Calculated properties

GGA-PBEsol run on Ga2AsSb (space group P3m1), (11-20) surface, 10.6 Å film finished: electron affinity = 4.1 eV